Within AFQMC on cohesion (against r²SCAN), ScBeCF (P6$_{3}$mc) is found to have an auxiliary-field quantum Monte Carlo correction to the cohesive energy of -0.16 eV atom⁻¹.
intermetallic Mn$_{4}$OsPd$_{3}$ (I4mm) was studied in DFT-r2SCAN, where its K$_{0}$ equals 147 GPa.
CuGa2Si2 (P2/c) was studied in DFT-r2SCAN, where its total magnetic moment per atom equals 0.0 μB per atom.
Within r²SCAN+rVV10, Zn$_{3}$O$_{2}$S (P6$_{1}$) is found to have a total magnetic moment per atom of 0.0 μB per atom.
ordered Mg$_{0.25}$Zn$_{0.75}$O (I4/mmm) was studied in AFQMC on cohesion (against r²SCAN), where its auxiliary-field quantum Monte Carlo correction to the cohesive energy equals 0.00 eV atom⁻¹.
Ti$_{2}$SnO$_{5}$ (titanium tin oxide) (Pbca) was studied in r²SCAN+rVV10, where its E$_{f}$ equals -2.9 eV atom⁻¹.
Y$_{2}$Si$_{5}$ (yttrium silicide) (Cm) was studied in DFT-r2SCAN, where its total magnetic moment per atom equals 0.0 μB per atom.
Within r²SCAN+rVV10, SnSiF (P2/c) (no spin) is found to have an E$_{f}$ of -1.3 eV atom⁻¹.